Task: estimate the the study of a defect (r²SCAN, against HSE06's band edges) result for a H interstitial in B-type dysprosium oxide.
Answer: defect's formation energy in mid-gap, under the growth that favours it 1.22 eV

Q: What does the study of a defect (r²SCAN, against HSE06's band edges) give for interstitial Ni in Al2CTe (I-42d)?
A: The defect's formation energy in mid-gap, under the growth that favours it is 2.21 eV and the interstitial's formation energy in mid-gap, from its element is 1.19 eV.

Task: estimate the the study of a defect (r²SCAN+rVV10, against HSE06's band edges) result for a F interstitial in Cu₂HgSiTe₃S (Cm).
Answer: defect's formation energy in mid-gap, under the growth that favours it 1.35 eV and interstitial's formation energy in mid-gap, from its element -2.83 eV

Q: What does the study of a defect (r²SCAN, against HSE06's band edges) give for Lu substituting for Hf in HfTaN₃ (Pnma)?
A: The defect's formation energy in mid-gap, under the growth that favours it is 1.78 eV and the defect's formation energy in mid-gap on its cheapest site, under the growth that favours it is 1.78 eV.

Q: What does the study of a defect (r²SCAN+rVV10, against HSE06's band edges) give for a Cl interstitial in anti-K2NiF4-type Ca₄Bi₂O?
A: The defect's formation energy in mid-gap, under the growth that favours it is 2.18 eV and the interstitial's formation energy in mid-gap, from its element is -1.14 eV.

Q: What does the study of a defect (r²SCAN, against HSE06's band edges) give for Cu substituting for Zn in ordered Mg₀.₁₂₅Zn₀.₈₇₅O (P3m1)?
A: The defect's formation energy in mid-gap, under the growth that favours it is 0.86 eV.

Q: What does the study of a defect (r²SCAN+rVV10, against HSE06's band edges) give for Hg substituting for Al in ordered In₀.₈₇₅Al₀.₁₂₅As (F4̄3m)?
A: The defect's formation energy in mid-gap, under the growth that favours it is 0.55 eV and the defect's formation energy in mid-gap on its cheapest site, under the growth that favours it is 0.55 eV.

Task: estimate the the study of a defect (r²SCAN, against HSE06's band edges) result for Be substituting for B in magnesium heptaboride (MgB₇) (Imma).
Answer: defect's formation energy in mid-gap, under the growth that favours it 1.37 eV

Task: estimate the the study of a defect (r²SCAN, against HSE06's band edges) result for a Na interstitial in ordered Mg₀.₂₅Cd₀.₇₅O (P4̄3m).
Answer: defect's formation energy in mid-gap, under the growth that favours it -0.31 eV and interstitial's formation energy in mid-gap, from its element -1.19 eV

Task: estimate the the study of a defect (r²SCAN, against HSE06's band edges, with one trapped carrier's self-interaction removed) result for Ge substituting for P in ZnAlPS (R3m).
Answer: defect's formation energy in mid-gap, under the growth that favours it 1.19 eV

Task: estimate the the study of a defect (r²SCAN, against HSE06's band edges) result for a Zn interstitial in MgTa₂N₄ (Cmcm).
Answer: defect's formation energy in mid-gap, under the growth that favours it 1.41 eV and interstitial's formation energy in mid-gap, from its element 1.41 eV

Task: estimate the the study of a defect (r²SCAN, against HSE06's band edges) result for interstitial C in Hf3ZrO8 (P-1).
Answer: defect's formation energy in mid-gap, under the growth that favours it 4.55 eV and interstitial's formation energy in mid-gap, from its element 4.55 eV